- tetragonal TiCo in P4/mmm, #123, lattice fixed to that of TiIr: PBEsol+SOC magnetic moment 0.0 μB per atom
- tetragonal Sr₂CrTaO₆ in P4/mbm, #127, FM spin arrangement: B1WC magnetic moment 0.3 μB per atom
- monoclinic VSnS₂Se₂ in Pm, #6, biaxially strained by +3% in the (100) plane: DFT (LDA) magnetic moment 0.1 μB per atom
- hexagonal Ta₂Fe₃Co in P6₃/mmc, #194: DFT-r2SCAN magnetic moment 1.0 μB per atom
- orthorhombic NiAgPt in Imma, #74, at 4.5 gigapascals: DFT-r2SCAN magnetic moment 0.3 μB per atom
- tetragonal FeRh₃Al₂ in P4/mmm, #123, biaxially strained by -0.8% in the (001) plane: DFT (LDA) magnetic moment 0.7 μB per atom
- orthorhombic RuNb₂Cr₂N₅ in Imm2, #44: TASK magnetic moment 0.5 μB per atom
- tetragonal V₅CuFe₄ in P4/mmm, #123: DFT-PBEsol magnetic moment 0.1 μB per atom
- tetragonal Sc₄ZrFe₅ in P4/mmm, #123, at 4 gigapascals: DFT-HSE06 (remark: doubtful) magnetic moment 0.9 μB per atom
- tetragonal TiNbCd₈ in P4/m, #83, lattice fixed to that of TiNbAu₈: DFT-HSE06 magnetic moment 0.4 μB per atom
- orthorhombic VTe (vanadium monotelluride) in Cmcm, #63, -1.2% strain applied along the [100] axis: WC magnetic moment 0.0 μB per atom
- tetragonal Mn₃Pb in P4mm, #99: DFT-r2SCAN magnetic moment 0.0 μB per atom